First-principles data

* bare tetragonal SrTiO3(001), TiO2-ended, ordered monolayer of the amine C12H27N (R-NH2 → RNH2*, R = dodecyl), 3.3 molecules per nm², 1 per cell: rev-vdW-DF2 (remark: not checked against measurements) reaction energy per molecule (from the uncoated surface and the gas, negative if favourable) -2.08 eV, reaction energy per area (from the uncoated surface and the gas, negative if favourable) -6.9 eV/nm²
* bare Rh(111), ordered monolayer of the phosphonic acid C18H39O3P (R-PO(OH)2 → RPO3H* + ½ H2, R = octadecyl), 3.22 molecules per nm², 1 per cell: BEEF-vdW on rev-vdW-DF2 geometries (remark: not checked against measurements) reaction energy per molecule (from the uncoated surface and the gas, negative if favourable) -2.20 eV, work function of the uncoated surface 5.37 eV
* bare Ta(110), ordered monolayer of the carboxylic acid C13H23F3O2 (R-COOH → RCOO* + ½ H2, R = 12,12,12-trifluorododecyl), 3.72 molecules per nm², 2 per cell: BEEF-vdW on rev-vdW-DF2 geometries (remark: not checked against measurements; a carboxylate has bent over, and binds through its carbon too) reaction energy per molecule (from the uncoated surface and the gas, negative if favourable) -3.80 eV
* bare Ga2O3(010) in its β phase, ordered monolayer of the alcohol C12H26O (R-OH → RO* + H*, R = dodecyl, H* on a surface anion), packing density 2.91 molecules/nm², 2 per supercell: optB88-vdW on rev-vdW-DF2 geometries (remark: not checked against measurements; the uncoated surface has a lower, rebuilt form) reaction energy per molecule (from the uncoated surface and the gas, negative if favourable) -3.32 eV
* bare Al(111), ordered monolayer of the thiol C6H6S (R-SH → RS* + ½ H2, R = phenyl), 4.15 molecules per nm², 2 per cell: BEEF-vdW on rev-vdW-DF2 geometries (remark: not checked against measurements; a thicker slab binds a little more weakly) reaction energy per molecule (from the uncoated surface and the gas, negative if favourable) -1.10 eV
* clean tetragonal W2N(001) with the β-Mo2N structure, ordered monolayer of the carboxylic acid C7H6O2 (R-COOH → RCOO* + ½ H2, R = phenyl), packing density 3.64 molecules/nm², 2 per supercell: r²SCAN+rVV10 on rev-vdW-DF2 geometries (remark: not checked against measurements; the uncoated surface has a lower, rebuilt form; a carboxylate has bent over, and binds through its carbon too; a ring has leant over, and binds through its carbons) reaction energy per molecule (from the uncoated surface and the gas, negative if favourable) -3.63 eV
* pristine TiN(100), ordered monolayer of the alcohol C12H26O (R-OH → RO* + ½ H2, R = dodecyl), packing density 4.48 molecules/nm², 2 per supercell: optB88-vdW on rev-vdW-DF2 geometries (remark: not checked against measurements) reaction energy per molecule (from the uncoated surface and the gas, negative if favourable) -2.77 eV
* pristine Ni(111), ordered monolayer of the carboxylic acid C13H26O2 (R-COOH → RCOO* + ½ H2, R = dodecyl), packing density 3.85 molecules/nm², 1 per supercell: rev-vdW-DF2 (remark: not checked against measurements) reaction energy per molecule (from the uncoated surface and the gas, negative if favourable) -1.80 eV, reaction energy per area (from the uncoated surface and the gas, negative if favourable) -6.9 eV/nm², work function of the uncoated surface 5.37 eV
* bare Pt(111), ordered monolayer of the carboxylic acid C13H26O2 (R-COOH → RCOO* + ½ H2, R = dodecyl), 3.75 molecules per nm², 1 per cell: BEEF-vdW on rev-vdW-DF2 geometries (remark: not checked against measurements) reaction energy per molecule (from the uncoated surface and the gas, negative if favourable) -0.68 eV, work function of the uncoated surface 5.92 eV
* bare monoclinic ZrO2(-111), ordered monolayer of the phosphonic acid C11H26NO3P (R-PO(OH)2 → RPO3H* + H*, R = 11-aminoundecyl, H* on a surface anion), 4.51 molecules per nm², 2 per cell: r²SCAN+rVV10 on rev-vdW-DF2 geometries (remark: not checked against measurements; a proton has passed between the heads, so the equation gives their average form) reaction energy per molecule (from the uncoated surface and the gas, negative if favourable) -3.72 eV
* pristine Ir(111), ordered monolayer of the carboxylic acid C5H10O2 (R-COOH → RCOO* + ½ H2, R = butyl), packing density 3.93 molecules/nm², 1 per supercell: r²SCAN+rVV10 on rev-vdW-DF2 geometries (remark: not checked against measurements; a thicker slab probably binds a little more strongly) reaction energy per molecule (from the uncoated surface and the gas, negative if favourable) -1.20 eV
* bare rutile SnO2(110), ordered monolayer of the amine C8H19N (R-NH2 → RNH2*, R = octyl), packing density 2.33 molecules/nm², 1 per supercell: optB88-vdW on rev-vdW-DF2 geometries (remark: not checked against measurements; sensitive to the slab's thickness) reaction energy per molecule (from the uncoated surface and the gas, negative if favourable) -2.86 eV
* bare Ru(0001), ordered monolayer of the phosphonic acid C10H6F17O3P (R-PO(OH)2 → RPO3H* + ½ H2, R = 1H,1H,2H,2H-perfluorodecyl), 2.27 molecules per nm², 1 per cell: BEEF-vdW on rev-vdW-DF2 geometries (remark: not checked against measurements) reaction energy per molecule (from the uncoated surface and the gas, negative if favourable) -1.94 eV, work function of the uncoated surface 5.23 eV
* clean α-Al2O3(1-102) surface, ordered monolayer of the carboxylic acid C9H18O2 (R-COOH → RCOO* + H*, R = octyl, H* on a surface anion), packing density 4.11 molecules/nm², 1 per supercell: BEEF-vdW on rev-vdW-DF2 geometries (remark: not checked against measurements) reaction energy per molecule (from the uncoated surface and the gas, negative if favourable) -3.10 eV
* pristine Au(111), ordered monolayer of the amine C6H7N (R-NH2 → RNH2*, R = phenyl), packing density 4.58 molecules/nm², 2 per supercell: BEEF-vdW on rev-vdW-DF2 geometries (remark: not checked against measurements; without the herringbone reconstruction; no molecule is bonded to the surface) reaction energy per molecule (from the uncoated surface and the gas, negative if favourable) -0.55 eV
* pristine Co(0001), ordered monolayer of the carboxylic acid C13H10O2 (R-COOH → RCOO* + ½ H2, R = biphenyl-4-yl), packing density 3.81 molecules/nm², 2 per supercell: rev-vdW-DF2 (remark: not checked against measurements) reaction energy per molecule (from the uncoated surface and the gas, negative if favourable) -1.68 eV, reaction energy per area (from the uncoated surface and the gas, negative if favourable) -6.4 eV/nm², work function of the uncoated surface 5.23 eV
* pristine GaN(10-10), ordered monolayer of the amine C12H27N (R-NH2 → RNH2*, R = dodecyl), packing density 4.06 molecules/nm², 2 per supercell: rev-vdW-DF2 (remark: not checked against measurements; protons moved, so the layer isn't quite the equation's product) reaction energy per molecule (from the uncoated surface and the gas, negative if favourable) -2.81 eV, reaction energy per area (from the uncoated surface and the gas, negative if favourable) -11.4 eV/nm²
* pristine AlN(10-10), ordered monolayer of the phosphonic acid C12H11O3P (R-PO(OH)2 → RPO3H* + H*, R = biphenyl-4-yl, H* on a surface anion), packing density 4.32 molecules/nm², 2 per supercell: rev-vdW-DF2 (remark: not checked against measurements; protons moved, so the layer isn't quite the equation's product; the molecules pull a cation off the surface, and may etch it) reaction energy per molecule (from the uncoated surface and the gas, negative if favourable) -6.11 eV, reaction energy per area (from the uncoated surface and the gas, negative if favourable) -26.4 eV/nm²
* bare ZrN(100), ordered monolayer of the thiol C18H38S (R-SH → RS* + ½ H2, R = octadecyl), 3.82 molecules per nm², 2 per cell: rev-vdW-DF2 (remark: not checked against measurements) reaction energy per molecule (from the uncoated surface and the gas, negative if favourable) -3.41 eV, reaction energy per area (from the uncoated surface and the gas, negative if favourable) -13.0 eV/nm², work function of the uncoated surface 2.73 eV
* bare rutile TiO2(110), ordered monolayer of the carboxylic acid C12H22O2 (R-COOH → RCOO* + H*, R = undec-10-enyl, H* on a surface anion), 2.61 molecules per nm², 1 per cell: r²SCAN+rVV10 on rev-vdW-DF2 geometries (remark: not checked against measurements; sensitive to the slab's thickness) reaction energy per molecule (from the uncoated surface and the gas, negative if favourable) -2.72 eV
* pristine (0001) surface of hexagonal La2O3, ordered monolayer of the carboxylic acid C19H38O2 (R-COOH → RCOO* + H*, R = octadecyl, H* on a surface anion), packing density 4.99 molecules/nm², 2 per supercell: r²SCAN+rVV10 on rev-vdW-DF2 geometries (remark: not checked against measurements; includes a rearrangement of the surface) reaction energy per molecule (from the uncoated surface and the gas, negative if favourable) -3.19 eV
* pristine NiAl(110), ordered monolayer of the sulfonic acid C12H26O3S (R-SO3H → RSO3* + ½ H2, R = dodecyl), packing density 3.46 molecules/nm², 2 per supercell: r²SCAN+rVV10 on rev-vdW-DF2 geometries (remark: not checked against measurements) reaction energy per molecule (from the uncoated surface and the gas, negative if favourable) -2.76 eV, work function of the uncoated surface 4.87 eV
* bare monoclinic HfO2(001), ordered monolayer of the carboxylic acid C12H25NO2 (R-COOH → RCOO* + H*, R = 11-aminoundecyl, H* on a surface anion), 3.79 molecules per nm², 1 per cell: r²SCAN+rVV10 on rev-vdW-DF2 geometries (remark: not checked against measurements; the surface may rebuild to a lower form; includes a rearrangement of the surface) reaction energy per molecule (from the uncoated surface and the gas, negative if favourable) -3.66 eV
* bare rutile GeO2(110), ordered monolayer of the amine C8H19N (R-NH2 → RNH2*, R = octyl), packing density 2.8 molecules/nm², 1 per supercell: r²SCAN+rVV10 on rev-vdW-DF2 geometries (remark: not checked against measurements; sensitive to the slab's thickness) reaction energy per molecule (from the uncoated surface and the gas, negative if favourable) -2.62 eV
* pristine Pd(111), ordered monolayer of the phosphonic acid C8H19O3P (R-PO(OH)2 → RPO3H* + ½ H2, R = octyl), packing density 3.81 molecules/nm², 1 per supercell: optB88-vdW on rev-vdW-DF2 geometries (remark: not checked against measurements; r2SCAN+rVV10's magnetism here may be an artefact; without spin, though the layer may be magnetic) reaction energy per molecule (from the uncoated surface and the gas, negative if favourable) -2.02 eV
* bare Cu(100), ordered monolayer of the thiol C11H22S (R-SH → RS* + ½ H2, R = undec-10-enyl), 4.51 molecules per nm², 2 per cell: rev-vdW-DF2 (remark: not checked against measurements; without the metal adatoms that real thiolates bind) reaction energy per molecule (from the uncoated surface and the gas, negative if favourable) -2.26 eV, reaction energy per area (from the uncoated surface and the gas, negative if favourable) -10.2 eV/nm²
* bare wurtzite ZnO(10-10), ordered monolayer of the sulfonic acid C4H10O3S (R-SO3H → RSO3* + H*, R = butyl, H* on a surface anion), 2.98 molecules per nm², 1 per cell: optB88-vdW on rev-vdW-DF2 geometries (remark: not checked against measurements) reaction energy per molecule (from the uncoated surface and the gas, negative if favourable) -3.35 eV
* pristine Mo(110), ordered monolayer of the alcohol C8H18O (R-OH → RO* + ½ H2, R = octyl), packing density 3.58 molecules/nm², 1 per supercell: rev-vdW-DF2 (remark: not checked against measurements) reaction energy per molecule (from the uncoated surface and the gas, negative if favourable) -2.32 eV, reaction energy per area (from the uncoated surface and the gas, negative if favourable) -8.3 eV/nm², work function of the uncoated surface 4.86 eV